Simulation summary

Co2RhIr (Pmm2) / GGA-PBE / density of states within about 0.4 eV of the Fermi energy: 1.405 states/eV per atom / spin polarisation of the electronic states near the Fermi level: 2.73 % / largest single-site spin moment (m_max): 1.523 Bohr magnetons / alloy formation enthalpy from the Pmm2 parent compounds Co₃Ir and Rh₃Ir: 12.64 meV/atom
Al₃Ni (R3̄m) / LDA / density of states within about 0.4 eV of the Fermi energy: 0.351 states/eV per atom
CoNi3Si8 (Pm-3m) / rSCAN / density of states within about 0.4 eV of the Fermi energy: 0.160 states/eV per atom
CsCl-type RuTi / GGA-PBE / density of states within about 0.4 eV of the Fermi energy: 0.298 states/eV per atom
Ir / GGA-PBEsol / density of states within about 0.4 eV of the Fermi energy: 0.854 states/eV per atom
Ge₂HfSi₂Ti (C2) / RPBE / density of states within about 0.4 eV of the Fermi energy: 0.338 states/eV per atom
AgLi₃ (Fm3̄m), neutral interstitial hydrogen atom (Hᵢ), 32-atom cell / PBE+D3(BJ) / density of states within about 0.4 eV of the Fermi energy: 0.345 states/eV per atom
GeHfSi₃Ti₃ (Pm) / SCAN / density of states within about 0.4 eV of the Fermi energy: 0.359 states/eV per atom
C15b Laves phase CaMgNi₄, neutral interstitial boron atom (Bᵢ), 24-atom cell / rSCAN / density of states within about 0.4 eV of the Fermi energy: 0.753 states/eV per atom
In₅Sn (R32), neutral interstitial oxygen atom (Oᵢ), under +2% of biaxial strain in the (0001) plane, 24-atom cell / optB88-vdW / density of states within about 0.4 eV of the Fermi energy: 0.464 states/eV per atom
CCeMo₂Si₂ (Cmmm), lutetium at the cerium position (Lu_Ce), under +1% of biaxial strain in the (110) plane (on the ordered crystal's own axes), 1 in 4 / GGA-PBEsol / density of states within about 0.4 eV of the Fermi energy: 0.884 states/eV per atom
B₄Ta₃ (Immm), neutral vacancy on the boron sublattice (V_B) (9-fold site), 35-atom cell / GGA-PBEsol / density of states within about 0.4 eV of the Fermi energy: 0.247 states/eV per atom